First-principles data

1. diamond cubic Si, C-Sb pair (Cᵢ–Sb_Si), Cs geometry, charge q = -1: PBEsol at r2SCAN's lattice mean bond length d_C–Si from the defect C to its 3 nearest Si atoms (64-atom host supercell, 1×1×1 k-mesh) 1.790 Å
2. α-quartz SiO2 (space group P3221), C on O's site next to interstitial Li, charge 0, C1 symmetry: PBEsol at r2SCAN's lattice (remark: further local modes may be missing) average distance between the defect C atom and 3 neighboring Si atoms 1.841 Å
3. sinoite (Si₂N₂O), C incorporated on the N sublattice (C_N), q = +1, point group C1: HSE06 at r2SCAN's lattice average distance between the defect C atom and 3 neighboring Si atoms 1.859 Å